First-principles data

Li3KSiS4 (P-1)
functional: r2SCAN
3p orbital population per K atom (occupied states): 6.0
centroid of the occupied K 3p PDOS (E_VBM = 0): -12.87 eV
3p orbital population per Si atom (occupied states): 2.2
3p orbital population per S atom (occupied states): 5.1
centroid of the occupied S 3p PDOS (E_VBM = 0): -1.66 eV

NH4TlCl3 (P1)
functional: r²SCAN+rVV10
6s orbital population per Tl atom (occupied states): 1.5
centroid of the occupied Tl 6s PDOS (E_VBM = 0): -3.79 eV
6p orbital population per Tl atom (occupied states): 0.7
centroid of the occupied Tl 6p PDOS (E_VBM = 0): -2.31 eV
2p orbital population per N atom (occupied states): 4.2
centroid of the occupied N 2p PDOS (E_VBM = 0): -7.76 eV

PtNi4La2Ge3 (P-4m2)
functional: r2SCAN
resistivity–mean free path product along the worst axis: 39.8 ×10⁻¹⁶ Ω m²

Y8BTe4S3 (R-3m)
functional: r²SCAN+rVV10
EF-referenced center of mass of the occupied Te 5p partial DOS: -3.92 eV
3p orbital population per S atom (occupied states): 4.6
EF-referenced center of mass of the occupied S 3p partial DOS: -5.39 eV